{"compound": "hydroxylated α-cristobalite SiO2(101) (single silanols, 4.9 OH/nm²)", "system": "Sn atom (in C6H17N3Sn; bonded to 3 N, and to O of the surface) of the adsorbed product of the step O-Sn(NMe2)3* + H → O-Sn(NMe2)2(NMeCH2)* + H2 (earlier: Sn(NMe2)4 binds at O-H and loses NMe2 as HNMe2), adsorbed at an areal density of 0.61/nm²", "method": "PBEsol ΔSCF on r2SCAN+rVV10 geometries", "remark": "its lab check passed, but had no case like this; its calibration, in a metal, may not carry over; the product may have lower forms; less sure, as electrons probably drifted into a level that the hole pulls down", "Sn 3d5/2 binding energy (referenced to the vacuum level of the adsorbate-free surface, calibrated to one measured line) [eV]": 492.45}